[DFT-r2SCAN] Nb5S2 in I4/mmm, #139: volume = 17.5 Å³/atom
[DFT-r2SCAN] HgZn3STe3 in Amm2, #38: volume = 27.8 Å³/atom